Calculated properties

Formula, Space group, Functional, Result
rhombohedral K2Ra2V3F12 (potassium radium vanadium fluoride), "R-3m, #166", r2SCAN+rVV10, calculated minimum vertical gap between the valence and conduction bands 2.29 eV
orthorhombic Cs3SbS4 (cesium tetrathioantimonate), "Pnma, #62", r2SCAN+rVV10, density 3.77 g cm⁻³; decomposition energy (negative if stable) -70 meV atom⁻¹; E_coh 3.31 eV atom⁻¹
rhombohedral Dy-Pt-Au-In compound Dy2PtAu3In2, "R3m, #160", PBE, shear modulus of elasticity 18 GPa; modulus of elasticity 51 GPa
orthorhombic SrPd5Sb3 (strontium palladium antimonide), "Cmcm, #63", r²SCAN, density 8.55 g cm⁻³; decomposition energy (negative if stable) 17 meV atom⁻¹; E_coh 3.97 eV atom⁻¹; total DOS at the Fermi energy 0.40 per eV per atom
tetragonal Sc2FeRh4SiB2, "P4/mbm, #127", r²SCAN, density 8.17 g cm⁻³; decomposition energy (negative if stable) -4 meV atom⁻¹; E_coh 6.04 eV atom⁻¹; total DOS at the Fermi energy 0.17 per eV per atom
CuCd2GaTe4, I-42m, r²SCAN, formation energy per atom -0.43 eV atom⁻¹
Ce3V2N7, I4/mmm, r²SCAN, net spin moment 0.00 μB per atom
LiFeAsO4, Pc, r2SCAN+U, formation energy per atom -1.75 eV atom⁻¹